amorphous SiO₂ terminated with free OH groups at 1.4 per nm², etch step (*O)SiF3 + HF(g) → *OH + SiF4(g) (HF breaking the last Si-O back bond, with a neighbouring group of the surface as the proton's relay; once the site has reacted with 2 HF), at the Si that starts bonded to F at 1.56, F at 1.57, F at 1.58 and O at 1.59 Å, whose 1.59 Å bond breaks, 1.45 nm² cell | r²SCAN+rVV10 (remark: not checked against measurements; one patch of a glass that a learned potential made; one site of one small amorphous model; the surface is metastable, as it has a lower form) | adsorption energy before reaction (negative if bound): -0.50 eV | reaction energy (from the separated reactants to the separated products): 0.00 eV | reaction energy (from the separated reactants to the separated products, at the best site found): -0.11 eV | reaction energy (from the separated reactants to the adsorbed products, before desorption): -0.35 eV | desorption energy of the gaseous product: 0.35 eV
biaxially strained H-covered Si(001)-(2×1), ε = +3.0%, reaction SiH4(g) + H* → SiH3* + H2(g) (exchange with a surface group; the molecule's Si atom gives one of its own H atoms to the leaving group, and takes the surface's) at a surface Si atom, 2.51 nm² cell | ωB97M-V//r²SCAN+rVV10 (remark: not checked against measurements) | adsorption energy before reaction (negative if bound): -0.29 eV | reaction energy (from the separated reactants to the separated products): -0.09 eV | reaction energy (from the separated reactants to the adsorbed products, before desorption): -0.11 eV | desorption energy of the gaseous product: 0.02 eV